Computed values

At the OFR2 level, monoclinic HfO2 in P21/c, monoclinic (ε_[001] = +1%, uniaxial) shows an energy relative to the unstrained cell of 0.647 meV/atom and a uniaxial stress, positive in tension of 2.040 GPa. According to rSCAN, MgBe2ZnS4 in P-42m (+2% biaxial strain in the (001) plane, other dimensions held) has an energy relative to the unstrained cell of 7.138 meV/atom and a mean in-plane stress, positive in tension of 3.258 GPa. At the r²SCAN+D3(BJ)-ATM level, Sr6S5Se in C2/m (+1.5% biaxial strain in the (001) plane) shows an energy relative to the unstrained cell of 3.635 meV/atom and a mean in-plane stress, positive in tension of 1.376 GPa. At the SCAN+rVV10 level, cubic BAs in F-43m, cubic (ε_[001] = +2%, uniaxial) shows an energy relative to the unstrained cell of 4.481 meV/atom and a uniaxial stress, positive in tension of 5.333 GPa. According to MACE-MPA-0 (machine-learned potential), ScInAl2N4 in C2/m (+2% biaxial strain in the (001) plane) has an energy relative to the unstrained cell of 9.367 meV/atom and a mean in-plane stress, positive in tension of 6.972 GPa. According to r²SCAN+D4, wurtzite CdO in P63mc, hexagonal ((10-10) plane strained biaxially by +3%) has an energy relative to the unstrained cell of 4.975 meV/atom and a mean in-plane stress, positive in tension of 1.767 GPa. At the rigid-ion Morse (force field) level, Sr2MnO3 in Immm (-1% uniaxial strain along [010]) (remark: doubtful: it relaxed to a cell whose proportions differ from the given one's by over 8%) shows an energy relative to the unstrained cell of 0.731 meV/atom and a uniaxial stress, positive in tension of -1.506 GPa. According to PET-OMat-S (machine-learned potential), half-Heusler MnCoTe (ε_[111] = -1.5%, uniaxial) has an energy relative to the unstrained cell of 1.631 meV/atom and a uniaxial stress, positive in tension of -2.048 GPa. According to DFT (PBEsol), B3 BeTe (ε_[001] = +0.5%, uniaxial) has an energy relative to the unstrained cell of 0.126 meV/atom and a uniaxial stress, positive in tension of 0.385 GPa. According to DFT-LDA, B1 InN (ε_[111] = -0.5%, uniaxial) has an energy relative to the unstrained cell of 0.277 meV/atom and a uniaxial stress, positive in tension of -1.512 GPa. According to DFT (PBEsol), SrTa2O6 in C2/m, monoclinic (sheared by +3.6% between the [100] and [010] axes) has an energy relative to the unstrained cell of 2.713 meV/atom and a shear stress of 1.659 GPa. At the r²SCAN+rVV10 level, NaSnBr3 in Cmc21 (+1% biaxial strain in the (010) plane) shows an energy relative to the unstrained cell of 0.516 meV/atom and a mean in-plane stress, positive in tension of 0.259 GPa. According to r2SCAN meta-GGA, zinc-blende ZnSe in F-43m (+1% uniaxial strain along [110]) has an energy relative to the unstrained cell of 0.521 meV/atom and a uniaxial stress, positive in tension of 0.807 GPa. At the r2SCAN meta-GGA level, zinc-blende BP (ε_[110] = +1%, uniaxial) shows an energy relative to the unstrained cell of 1.427 meV/atom and a uniaxial stress, positive in tension of 3.886 GPa. According to SevenNet-l3i5 (machine-learned potential), Cr6PdPtN2 in Fm-3m (+4.5% shear strain between [001] and [110]) has an energy relative to the unstrained cell of 4.001 meV/atom and a shear stress of 2.507 GPa. At the PET-OMAD-S (machine-learned potential) level, Pb5S2Se3 in I4/mmm, tetragonal ((001) plane strained biaxially by +1.5%) shows an energy relative to the unstrained cell of 4.946 meV/atom and a mean in-plane stress, positive in tension of 1.857 GPa. At the PET-MAD-S 1.6 (machine-learned potential) level, AgCuIn in I4mm, tetragonal ((100) plane strained biaxially by -4.5%) shows an energy relative to the unstrained cell of 6.655 meV/atom and a mean in-plane stress, positive in tension of -1.252 GPa. At the PET-OMat-S+D3(BJ) (machine-learned potential) level, YScIn2N4 in P2/m, monoclinic (biaxially strained by +2.4% in the (001) plane, cell otherwise fixed) shows an energy relative to the unstrained cell of 18.16 meV/atom and a mean in-plane stress, positive in tension of 9.074 GPa. At the r2SCAN meta-GGA level, chalcopyrite CuInS2 in I-42d, tetragonal ((001) plane strained biaxially by -3%) shows an energy relative to the unstrained cell of 9.229 meV/atom and a mean in-plane stress, positive in tension of -2.378 GPa. According to HISS, Si6GeCSn4 in C2 (+2.4% biaxial strain in the (001) plane) has an energy relative to the unstrained cell of 12.00 meV/atom and a mean in-plane stress, positive in tension of 3.511 GPa. At the r2SCAN meta-GGA level, Al6P2AsSb3 in P3m1, trigonal ((11-20) plane strained biaxially by -3%) shows an energy relative to the unstrained cell of 20.10 meV/atom and a mean in-plane stress, positive in tension of -4.253 GPa. At the DFT (PBEsol) level, KSrRhH6 in F-43m, cubic ((110) plane strained biaxially by +1%) shows an energy relative to the unstrained cell of 0.523 meV/atom and a mean in-plane stress, positive in tension of 0.663 GPa. According to DFT (PBEsol), Al2PSb in Pmc21, orthorhombic ((001) plane strained biaxially by +0.5%) has an energy relative to the unstrained cell of 0.528 meV/atom and a mean in-plane stress, positive in tension of 0.727 GPa. At the Tersoff (force field) level, hexagonal-diamond Ge in P63/mmc, hexagonal (+2% uniaxial deformation along [1-100], cell otherwise fixed) shows an energy relative to the unstrained cell of 4.313 meV/atom and a uniaxial stress, positive in tension of 3.011 GPa.